Compound, Symmetry, Theory, Remark, Result
InAuZnO4, R3m, PBEsol, -, D(E) averaged from about 0.2 eV below to about 0.2 eV above EF 0.239 states/eV per atom
ScGaAl2N4, Pm, PBEsol, -, ΔEf -1.25 eV atom⁻¹
AlGaInP3, Cm, PET-OMat-S+D3(BJ) (machine-learned potential), without LO-TO splitting, top zone-centre optical mode 451 cm⁻¹
Al3B3N5Sb, Amm2, rev-vdW-DF2, -, atomic volume 12.6 Å³/atom